Computed values

Cu(111) (clean surface), C atom (in CH3In; bonded to 3 H and In) of reacted InMe3 (split into CH3In (on Cu) and 2 × CH3 (on Cu)), surface concentration Γ = 1.14 nm⁻² by r2SCAN+rVV10 (remark: other products may be lower) -> d(C–H) 1.09 Å, d(C–In) 2.16 Å, height relative to the topmost heavy atom of the surface before adsorption 4.2 Å
NbF₄⁻ + SiH₃ channel of dissociative attachment to Nb(SiH₃)F₄ in the gas phase by PBE0-D3(BJ)//ωB97X-D3(BJ) (remark: not checked against measurements) -> reaction threshold energy from thermochemistry at 0 K 0.36 eV
wurtzite-structure AlN containing 8.33 at.% calcium and 8.33 at.% titanium relative to total cations, σ = 0, Al₄₀Ca₄Ti₄N₄₈ SQS (one configuration), lowest path found for P reversal of 48 f.u., no constraint on the path by DFT-PBEsol (remark: not checked against measurements) -> energy barrier to polarisation reversal, ΔE_b 79.2 meV per formula unit
diamond cubic Si (space group Fd-3m), Al on Si's site next to Au on Si's site, net spin 1 μB at charge +1 and 2 μB at charge 0 by DD-r2SCAN (remark: the spin is unsure) -> (+/0) defect level above the top of the valence band 0.14 eV, (+/0) defect level below the bottom of the conduction band 1.01 eV
Pd5As (space group C2/m), r2SCAN structure, axes a < b < c by DFT-HSE06 -> average carrier speed at the Fermi level 5.37 ×10⁵ m/s
the reaction SiBr3* → SiBr2* + Br* on Si-terminated TaSi2(10-12) by r2SCAN+rVV10//rev-vdW-DF2 (remark: the same calculation in rev-vdW-DF2 missed its lab check) -> E_a from the adsorbed reactant 0.17 eV
aqueous Si–N bond hydrolysis in the silicon nitride model cluster Si(OH)₃-NH₂ with assistance from H₂PO₄⁻, 3 additional explicit water molecules, 1 M etchant, associative mechanism by B3LYP-D4/C-PCM (remark: this method missed its lab check; ωB97M-V's Si-N barriers are far below those from measured etch rates) -> Gibbs energy change at 25 °C on going from the structure at the foot of the ωB97M-V barrier to the one at its top 16.6 kJ/mol
aqueous-phase Si(CH₃)₃-CH₃, reactant state, dash marks the bond to be attacked by B3LYP-D4/C-PCM -> internuclear distance of the scissile Si–C bond to the leaving group 1.878 Å
Be-doped rock-salt MgO (1 Be replacing Mg in 16 formula units), (001) film clamped to the lattice of TiN, space group Cm, pseudocubic axes a ≤ b by DFT (LDA) (remark: not checked against measurements) -> cell length a 4.174 Å, lattice parameter b 4.174 Å, length of lattice vector c 4.130 Å, cell volume per formula unit 17.99 Å3, largest deviation of α, β or γ from 90° 0.2 °
InGaZnO₄ in a low-density amorphous state at 4.75 g/cm³, H atom (neighbours Zn at 1.74 Å (which has 3 O); nearest O at 2.33 and 2.54 Å) with the most spin in its sphere at interstitial H (charge 0; as H on metal; nearest metals Zn at 1.7 Å, In at 2.6 Å, In at 2.8 Å, In at 3.0 Å and Ga at 3.2 Å) by LAK on r2SCAN geometries (remark: a learned potential made the glass; the structure isn't a minimum in HSE06; this form is never the stable one in HSE06) -> A_iso(¹H) 996 MHz, smallest-magnitude eigenvalue of the ¹H hyperfine matrix 993 MHz, middle eigenvalue of the ¹H hyperfine matrix (ordered by magnitude) 997 MHz, principal hyperfine parameter A_ii of ¹H (largest in magnitude) 998 MHz
otherwise H-terminated 4H-SiC(0001̄), reaction SiH2Cl2(g) → SiH2Cl* + Cl* (dissociative adsorption) at two neighbouring top atoms (bare C and bare C), lateral cell area of 0.98 nm² by r2SCAN+rVV10 (remark: its electronic state is in doubt) -> R(Si-C) in the transition-state geometry, new bond 2.35 Å, R(Cl-C) in the transition-state geometry, new bond 2.78 Å, transition-state interatomic distance of the Si–Cl bond broken in the reaction 2.10 Å, lower limit of the transition-state imaginary frequency 273 cm-1
polar orthorhombic (Pca21) Hf0.5Zr0.5O2 with Ti on 6.25% of the cation sites, (111) film at +1% biaxial strain, one quasi-random Hf15Zr15Ti2O64 cell, uniform polarization reversal with the polar and spacer layers swapping roles by DFT-r2SCAN (remark: not checked against measurements; another path to the same state is lower) -> energy barrier to polarisation reversal, ΔE_b 39.9 meV per formula unit
loss of F⁻ from CFCl₃ on gas-phase electron attachment to leave neutral CCl₃ by B2GP-PLYP-D3(BJ)//ωB97X-D3(BJ) (remark: not checked against measurements) -> reaction threshold energy from thermochemistry at 0 K 1.02 eV
tetragonal Ni₈Bi₈SI (space group No. 75), crystal structure from r2SCAN by r2SCAN + Boltzmann transport with a constant mean free path (remark: this method missed its lab check; a component's sign depends on the scattering that is assumed; so anisotropic that a polycrystal's value can lie far from the mean) -> low-field Hall coefficient R_0 for H ∥ a at T = 295 K 0.582 ×10⁻¹⁰ m³/C, ordinary part of the weak-field Hall coefficient at 295 K for H//c (R_H < 0 if electron-like) -14.0 ×10⁻¹⁰ m³/C, ordinary R_H at 295 K (low-field limit, directional average, negative if electron-like) -4.29 ×10⁻¹⁰ m³/C
SiF₃–OSiH₃ + H₃O⁺(aq) (Si–O acid hydrolysis, SiO₂ cluster model), 3 additional explicit water molecules, 1 M etchant, associative mechanism by ωB97M-V/C-PCM//B3LYP-D4 (remark: this method missed its lab check; probably too high, as the hydronium must stay beside the bond) -> Gibbs free energy of association of the separated reactants into the reactant complex at 25 °C 43.0 kJ/mol, ΔG_TS1 referenced to the separate reactants (Si–O bond making and H transfer, T = 25 °C) 68.8 kJ/mol, relative Gibbs energy of intermediate 1 (adduct, 25 °C, separated reactants = 0) 69.4 kJ/mol, G(TS2) − G(separated reactants) for H transfer at 25 °C 93.6 kJ/mol, relative free energy at 25 °C of the adduct formed as the second intermediate, with the sum of the isolated reactants set to zero 81.6 kJ/mol, ΔG(separated reactants → H-transfer TS3) at 25 °C 74.9 kJ/mol
Zn replacing Co at the Σ11 (113)[11̄0] STGB in fluorite-structure CoSi₂, Γ = 1/0.94 atoms/nm² by RPBE (remark: not checked against measurements) -> E_seg at the most stable segregation site, relative to a substitutional site in bulk CoSi₂ (negative if bound) -0.46 eV
methylated amorphous SiO₂ with 2.8 × 10¹⁴ Si-CH₃/cm² and 1.4 × 10¹⁴ OH/cm² (SiOCH model), reaction O-[C3H9Si]* + SiH2I2 → O-SiH2I* + [C3H9Si]I at a full inhibitor layer of (dimethylamino)trimethylsilane (bound by SiMe3(NMe2) + H* → SiC3H9* + C2H7N; 0.7 per nm²), at a gas pressure of 10 Pa, in a 1.45 nm² simulation cell by transition-state theory on ωB97M-V//r2SCAN+rVV10 (remark: not checked against measurements; one patch of a glass that a learned potential made; the slab may have a lower form; with estimated vibrations) -> log10 of the net turnover frequency in s⁻¹ at 250 °C, neglecting competing reactions -18.4, log10 of the net turnover frequency in s⁻¹ at 400 °C, neglecting competing reactions -14.5, log10 of the net turnover frequency in s⁻¹ at 550 °C, neglecting competing reactions -12.0
beta-Ga2O3 (space group C2/m), Tc on Ga's site, on the Ga site with 6 O neighbours at a mean 2.00 Å, net spin 3 μB at charge +1 and 2 μB at charge 0 by DD-r2SCAN (remark: such barriers missed their lab check, and real ones can be far lower) -> classical barrier for electron capture at charge state +1 (configuration-coordinate diagram) 0.04 eV, Marcus barrier height for electron trapping at the defect with charge +1 0.04 eV
initially bare Ru(0001), after adsorbing 1.3 F per nm², 0.76 nm² cell by r2SCAN+rVV10 (remark: from a provisional projection) -> initial mean ICOHP of intact Ru–Ru backbonds, surface Ru later bonded to 1 added F -1.57 eV, post-modification mean ICOHP of surviving Ru-Ru back bonds at surface Ru bonded to 1 added F -1.49 eV
gaseous YHEt2⁺, doublet, rearranged, cation of: diethylhydridoyttrium by ωB97X-D3(BJ) -> Hirshfeld charge of the yttrium atom 0.85 e, Hirshfeld ρ_s(Y) 0.13
Y-doped wurtzite GaN with Y on 33.3% of cation sites, (0001) thin film under -2% biaxial strain, one quasirandom Ga₃₂Y₁₆N₄₈ supercell by r2SCAN+rVV10 -> effective number of nearest neighbors of Ga 4.0, mean Ga bond length 1.960 Å, effective number of nearest neighbors of Y 4.0, mean Y bond length 2.218 Å, effective number of nearest neighbors of N 3.6, mean N bond length 2.007 Å
hydroxyl-terminated bixbyite In₂O₃(111) (3.4 bridging OH nm⁻²) with an additional 0.6 HCl nm⁻² adsorbed, A = 1.78 nm² per surface cell by r2SCAN+rVV10 (remark: a rebuilt layer, which a real surface needn't reach; from a provisional projection) -> mean H-O ICOHP for added H bonded to 1 O -8.35 eV, mean hydrogen–oxygen bond order (ICOBI) for added hydrogen bound to 1 O 0.64
Ga dangling bond (backed by two As and one O) with added F near the interface of Al2O3 on cation-terminated In0.5Ga0.5As(001), distance into In₀.₅Ga₀.₅As from interface 1: 0.4 Å (upper cation-terminated (001) face of In₀.₅Ga₀.₅As, Al₂O₃ overlayer) by DFT-r2SCAN (remark: one site in one model; shallow levels aren't counted; a lower structure may be missing) -> stable charge state across the In₀.₅Ga₀.₅As band gap 0.00 e
hexagonal LaMg₂Cu₉ (space group No. 194), crystal structure from r2SCAN by r2SCAN + spin-orbit coupling + Boltzmann transport with a constant relaxation time (remark: the same calculation in r2SCAN missed its lab check on Hall coefficients for a constant mean free path) -> low-field Hall coefficient R_0 for H ∥ a at T = 295 K 3.69 ×10⁻¹⁰ m³/C, ordinary part of the weak-field Hall coefficient at 295 K for H//c (R_H < 0 if electron-like) -4.27 ×10⁻¹⁰ m³/C, ordinary R_H at 295 K (low-field limit, directional average, negative if electron-like) 1.04 ×10⁻¹⁰ m³/C